{"compound": "Ti3Al5", "space_group": "Pmmm, orthorhombic", "method": "SCAN", "density of states within about 0.2 eV of the Fermi energy [states/eV per atom]": 0.531}
{"compound": "Sn2SbAuTe5", "space_group": "P3m1, trigonal", "method": "optB88-vdW", "density of states within about 0.2 eV of the Fermi energy [states/eV per atom]": 0.528}
{"compound": "Pr2AuO4", "space_group": "I4/mmm, tetragonal", "method": "SCAN", "density of states within about 0.2 eV of the Fermi energy [states/eV per atom]": 0.173, "spin polarization near EF [%]": 68.07, "highest spin moment of any atom [Bohr magnetons]": 1.853}
{"compound": "HfW2CN2", "space_group": "P3m1", "method": "r²SCAN", "density of states within about 0.2 eV of the Fermi energy [states/eV per atom]": 0.416}
{"compound": "Ag2I3", "space_group": "R-3c", "method": "GGA-PBEsol", "density of states within about 0.2 eV of the Fermi energy [states/eV per atom]": 1.133}
{"compound": "InTe2", "space_group": "P-3m1, trigonal", "system": "-1% biaxial strain in the (001) plane", "method": "GGA-PBEsol", "density of states within about 0.2 eV of the Fermi energy [states/eV per atom]": 0.585}
{"compound": "InBSb2", "space_group": "R3m, rhombohedral", "method": "PW91", "density of states within about 0.2 eV of the Fermi energy [states/eV per atom]": 0.180, "average Fermi velocity [10⁵ m/s]": 4.326}
{"compound": "ordered W0.5Mo0.5N", "space_group": "P3m1, trigonal", "system": "-1.5% biaxial strain in the (0001) plane", "method": "GGA-PBE", "density of states within about 0.2 eV of the Fermi energy [states/eV per atom]": 0.352, "elastic strain energy [meV atom⁻¹]": 11.07, "mean in-plane normal stress in the tension-positive convention [GPa]": -11.68}
{"compound": "MoMn", "space_group": "Cmmm, orthorhombic", "system": "+1% uniaxial strain along [100], other dimensions held", "method": "PW91", "density of states within about 0.2 eV of the Fermi energy [states/eV per atom]": 0.976, "average Fermi velocity [10⁵ m/s]": 4.352, "spin polarization near EF [%]": 37.72, "highest spin moment of any atom [Bohr magnetons]": 1.585}
{"compound": "SnSeTe", "space_group": "P6_3mc, hexagonal", "method": "DFT-LDA", "density of states within about 0.2 eV of the Fermi energy [states/eV per atom]": 0.567}
{"compound": "silicon carbide", "space_group": "Cm, monoclinic", "system": "+1.6% uniaxial strain along [010]", "method": "DFT-LDA", "density of states within about 0.2 eV of the Fermi energy [states/eV per atom]": 0.205}
{"compound": "NiCu2Zn", "space_group": "P4/mmm", "system": "at 6 GPa", "method": "optB88-vdW", "density of states within about 0.2 eV of the Fermi energy [states/eV per atom]": 0.273, "average Fermi velocity [10⁵ m/s]": 6.456}
{"compound": "HfNb4N5", "space_group": "Immm, orthorhombic", "method": "revPBE", "density of states within about 0.2 eV of the Fermi energy [states/eV per atom]": 0.350}
{"compound": "PtNiSi", "space_group": "F-43m", "system": "at 5 GPa", "method": "DFT-LDA", "density of states within about 0.2 eV of the Fermi energy [states/eV per atom]": 0.609, "average Fermi velocity [10⁵ m/s]": 6.641}
{"compound": "RuNiAl3", "space_group": "I4mm, tetragonal", "system": "at 7.5 GPa", "method": "WC", "density of states within about 0.2 eV of the Fermi energy [states/eV per atom]": 0.313}
{"compound": "Ba3WSe6", "space_group": "Fm-3m, cubic", "method": "AM05", "density of states within about 0.2 eV of the Fermi energy [states/eV per atom]": 0.462}